{"formula": "Sr2GeO4", "sg": "Pna21, orthorhombic", "xc": "r²SCAN", "volume [Å³ per atom]": 14.9}